DFT results

Within r2SCAN, a random solid solution of ZnSi₀.₁₂₅Ge₀.₈₇₅N₂ (Pna2₁) is found to have a formation energy per atom of -0.41 eV per atom.
Within r2SCAN, the tetragonal Ti₅FeSb₂ (101) surface (I4/mcm) (Ti-terminated, with Sb beneath) is found to have a workfunction of 3.69 eV.
triclinic Ag₆BiF₁₂ (P1̄) was studied in r2SCAN, where its net spin moment equals 0.00 Bohr magnetons per atom.
Within PBE0, a nearest-neighbor Ga_Zn–Va_O pair in monoclinic InGaZnO₄ (P2/m) (an ordered alloy) is found to have a pair binding energy (Ga_Zn⁺ + Va_O²⁺ -> (Ga_Zn–Va_O)³⁺, energy released on pairing) of -0.93 eV and a pair binding energy (Ga_Zn⁺ + Va_O⁰ -> (Ga_Zn–Va_O)⁺, energy released on pairing) of -0.25 eV.